DFT results

compound	system	method	Zr-F distance at the transition state (a bond that the reaction forms) [Å]	O-H distance at the transition state (a bond that the reaction forms) [Å]	F-H distance at the transition state (a bond that the reaction breaks) [Å]	lower bound on the transition state's imaginary frequency [cm-1]
OH-terminated α-cristobalite SiO2(101) (4.9 single silanols/nm²)	etch step (*O)2ZrF2 + HF(g) → (*O)ZrF3···*OH (HF adding across the Zr-O back bond; once the site has reacted with 1 HF; Zr in place of the reacting Si atom; the site also has a dative bond to *OH), 1.63 nm² slab cell	r2SCAN+rVV10	2.21	1.27	1.11	375